Simulation summary

formula  symmetry  system  method  remark  result
HfTiSnS6  Cm  sheet, 1 layer  r2SCAN+D3(BJ)  -  electron affinity 5.7 eV
Rb3Na2AuSb2  R-3m, no. 166  (11-20) slab, 11.5 Å film  HISS  doubtful: it includes the strain energy of another functional's geometry  surface energy 0.3 J/m²
Ca4GeTe4S  I4  -  r²SCAN  -  mean electron mass 0.46 electron masses
Cu4MnSe4  I-42m, no. 121  (001) slab, 16.7 Å film  HSE06  -  net moment 0.3 μB per atom
Ga8Te3Se5  Pm, no. 6  Br_Te defect (site 1 of 3), 1 in 6  r2SCAN+D3(BJ)  doubtful: the k-mesh, or the interpolation on it, may be too coarse  mean distance from the doped site to its 3 nearest neighbours 2.662 Å
Rh5Al  Cmmm  (010) surface, 11.4 Å film  r²SCAN  -  surface energy 2.4 J/m²
RuRh2Pt6  C2/m, no. 12  (010) slab, 7.7 Å film  PBEsol  -  surface energy 2.5 J/m²
AcOCl  P4/nmm, no. 129  (100) slab, 4.2 Å film  HSE06  -  mean distance to the nearest neighbour 2.585 Å; distance between the film's outermost nuclei 3.329 Å; shortest distance between two atoms 2.348 Å
CaLaZn  I4mm  (110) surface, 7.6 Å film  r2SCAN+SOC  -  density of states within about 0.2 eV of the Fermi level 0.948 states/eV per atom
SrAg3Ga  I4mm, no. 107  neutral Ga_i defect, 25-atom cell, from the pure elements  PET-OMat-S (machine-learned potential)  -  defect formation energy 0.7 eV
PtNb2Se6  C2/m, no. 12  2D sheet, 1 layer  rVV10  -  work function 5.2 eV
Pt2Au2Cu3  P-1, no. 2  -  LDA  -  density of states within about 0.2 eV of the Fermi level 0.401 states/eV per atom